Calculated properties

r²SCAN+rVV10 gives the (0001) facet of In6TeO12 (R-3) a surface energy per unit area of 1.03 J m-2. Boltzmann equation in r²SCAN+U gives MgNi4O8 (R-3m) (remark: without scattering by spins) a lattice thermal conductivity anisotropy κ_max/κ_min at 600 K (r2SCAN+U, BTE) of 4.65, a lattice thermal conductivity along the least conductive direction at 600 K (BTE, r2SCAN+U) of 4.16 W m⁻¹ K⁻¹ and an average lattice thermal conductivity at 600 K (r2SCAN+U) of 14.3 W m⁻¹ K⁻¹. r²SCAN predicts that SrDy2O4 (Pnma) has a shear modulus G of 69 GPa and a Young modulus of 175 GPa. r²SCAN gives Y5ZnS4 (I4/m) a λ × mean-squared phonon energy from r2SCAN (SOC correction included, if any) of 124 meV² and a logarithmic moment ω_log of the Eliashberg spectral function at the r2SCAN level, after any spin-orbit correction of 19.4 meV.